| crystal | space group | system | theory | remark | result | measured |
|---|---|---|---|---|---|---|
| tetragonal MoPt2Cu | P4/mmm | - | PET-OMat-S (machine-learned potential) | without LO-TO splitting | maximum zone-center phonon frequency (no LO-TO splitting) 218 1/cm | - |
| Ti2ZnAl3 | P63/mmc | - | r2SCAN meta-GGA | - | basal-plane resistivity due to electron-phonon scattering at 300 K 42.52 μΩ·cm; 300 K lattice-scattering resistivity along c 31.18 μΩ·cm; EPC constant λ 0.256; electron mean free path at 300 K 6.291 nm | - |
| monoclinic SnH4 | C2/c | at 3 GPa | PET-OMat-S+D3(BJ) (machine-learned potential) | - | frequency of the lowest Γ-point optical mode (negative values denote imaginary frequencies) 61.80 1/cm | - |
| rhombohedral Y6WO12 | R-3 | +2.4% uniaxial strain along [0001], other dimensions held | DFT (PBEsol) | - | frequency of the lowest Γ-point optical mode (negative values denote imaginary frequencies) 107.1 1/cm | - |
| Cd2Zn2SeS3 | C2 | - | HISS | - | average electron effective mass 0.18 m_e | - |
| rhombohedral MgZn4S3Te2 | R3m | - | MACE-MPA-0 (machine-learned potential) | - | single-crystal elastic constant C44 11.20 GPa; ν (Hill average) 0.339; aggregate compressional wave velocity VP 3.930 km/s; transverse acoustic velocity vT in polycrystalline form 1.940 km/s; Debye temperature ΘD from the average sound velocity 222.9 K | - |
| cubic Co3PtMn4 | Im-3m | - | HSE06 hybrid DFT | - | magnetization M 2.72 μB/atom | - |
| SrSiNb2O8 | C2/m | - | SevenNet-0 (machine-learned potential) | - | K0 58 GPa | - |
| AlSb | - | +2% biaxial strain in the (111) plane | PBEsol+SOC | - | theoretical direct gap Eg,dir 0.903 eV | unstrained AlSb (zincblende, F-43m): smallest direct gap 2.4 eV |
| rhombohedral ordered In0.4Ga0.6P | R3m | - | PET-OMAD-S (machine-learned potential) | - | average volume per atom 22.2 Å³/atom | - |
| hexagonal K4Na2PSb | P-6m2 | - | PET-OMat-S (machine-learned potential) | - | G_VRH 8.69 GPa; isotropic Young's modulus in the Voigt–Reuss–Hill (VRH) scheme 21.76 GPa; single-crystal elastic constant C11 28.48 GPa; single-crystal elastic constant C12 11.29 GPa; single-crystal elastic constant C13 7.13 GPa; single-crystal elastic constant C33 24.62 GPa | - |
| orthorhombic YSeI | Pmmn | -1% biaxial strain in the (001) plane | rVV10 | - | average volume per atom 34.9 Å³/atom | - |